First-principles data

Formula; Symmetry; Theory; Shear modulus [GPa]; Young's modulus [GPa]
chalcopyrite ZnGeAs2; I-42d; r2SCAN meta-GGA; 44; 109